DFT results

Task: estimate the MS0 result for Ir4CuGa3 [I4/mmm].
Answer: density of states within about 0.4 eV of the Fermi level 0.385 states/eV per atom

Q: What does r2SCAN give for Pt-site Mo (next to 3 Pt and 3 Te) in mitrofanovite Pt3Te4 [R-3m] (1 in every 12 substituted)?
A: The density of states within about 0.4 eV of the Fermi level is 0.338 states/eV per atom.